Simulation summary

## Cu<sub>2</sub>ZrS<sub>3</sub> (P2<sub>1</sub>/m)
HSE06+D3 results
calculated band gap: 1.51 eV

## CoPd<sub>5</sub> (Cmmm)
HSE06 results
calculated band gap: 0.00 eV

## RbCo2Se2 (I4/mmm), (101) surface, 7.4 Å film
PBEsol+DMFT results
calculated band gap: 0.00 eV

## MgHN (Ama2), (110) surface, 5.3 Å thick film
HSE06 results
calculated band gap: 2.87 eV

## Cs<sub>3</sub>K<sub>2</sub>NaP<sub>3</sub>H<sub>3</sub> (R3)
r2SCAN results
calculated band gap: 1.35 eV

## Hf<sub>3</sub>Zr<sub>2</sub>S<sub>9</sub>Te (Cm), nanosheet, 1L nanosheet
rev-vdW-DF2 results
calculated band gap: 0.26 eV

## TaTi<sub>2</sub>Cr<sub>3</sub>P<sub>3</sub> (Amm2)
HSE06 results
calculated band gap: 0.00 eV

## Mg<sub>3</sub>Pb<sub>4</sub>Se<sub>7</sub> (C2/m), (100) surface, 8.3 Å thick film
HSE12 results
calculated band gap: 1.42 eV

## Hf<sub>3</sub>In<sub>4</sub> (P4/mbm)
vdW-DF3-opt1 results
calculated band gap: 0.00 eV

## ZrNb<sub>2</sub>C<sub>2</sub>, slab cut parallel to the (100) plane, with a thickness of about 10 Å, orientation given in the ordered crystal's own axes
HSE06 results
calculated band gap: 0.00 eV

## Ta2AuAl (P4mm), (110) surface, 10.1 Å film
HSE06 results
calculated band gap: 0.00 eV

## Mg<sub>3</sub>S<sub>2</sub>Se (Immm), (100) surface, 9.3 Å thick film
GW (G0W0@PBEsol) results
calculated band gap: 2.81 eV

## W<sub>5</sub>Ag<sub>2</sub> (C2/m), (110) surface, 8.7 Å thick film
HSE12s results
calculated band gap: 0.00 eV

## YScAs (P4/nmm)
r2SCAN+SOC results
calculated band gap: 0.00 eV

## RbKCuAs (Ama2)
HSE06 results
calculated band gap: 1.88 eV

## Pd3AgTe (P21/m), (010) surface, 9.4 Å film
HSE06 results
calculated band gap: 0.00 eV